formula & symmetry & system & functional & remark & result \\
\hline
TiSrO3 & R-3c & missing Ti atom (v_Ti) & r2SCAN with HSE06 band edges & further charges may be stable; By its imaginary polar vibration the perfect crystal would distort at 0 K, and these numbers are for the undistorted form & (+2/+1) thermodynamic transition level above the valence band edge 0.90 eV; (+2/+1) thermodynamic transition level below the conduction band edge 2.50 eV; (+1/−4) thermodynamic transition level above the valence band edge 1.09 eV; (+1/−4) thermodynamic transition level below the conduction band edge 2.31 eV \\
RuMgO4 & Pnc2 & (100)-oriented surface, top layer Mg, then O & r2SCAN & - & electron work function 3.82 eV \\
β-MoSi2 & P6222 & (10-11) surface, ending in Si over MoSi, from the bulk band edges & r2SCAN & - & ionization energy 4.41 eV \\
Fe2O5Te & P2_1/c & (001)-oriented surface, top layer O, then O and Fe & r2SCAN+U & - & sphere-integrated magnetic moment of the topmost iron atoms 3.70 Bohr magnetons \\
MnBaO2Se & Cmcm & (131)-oriented surface, top layer MnO, then O & r2SCAN & - & computed Eg,surf 0.48 eV \\
K2AgAs3Se6 & P21/c & N on Se's site, site 4e at 0.22 0.09 0.92 & DD-RSH-CAM & - & (+1/0) thermodynamic transition level above the valence band edge 0.13 eV; (+1/0) thermodynamic transition level below the conduction band edge 2.44 eV; (0/−1) thermodynamic transition level above the valence band edge 0.85 eV; (0/−1) thermodynamic transition level below the conduction band edge 1.72 eV \\
monoclinic ZrO2 & - & Y-Cl pair (Y_Zr–Cl_O) & HSE06 & - & μ_spin(q = +4) 0 Bohr magnetons; μ_spin(q = 0) 0 Bohr magnetons; μ_spin(q = -1) 1 Bohr magnetons \\
C36 Laves phase Zn2Hf & - & (10-10)-oriented surface, top layer 2 Zn, then Hf4Zn2 and, on the other side, top layer Hf2Zn3, then 4 Zn & r2SCAN & - & surface energy averaged over both terminations 1.80 J m⁻²; mean direction-averaged surface stress (tensile positive) 1.5 N/m \\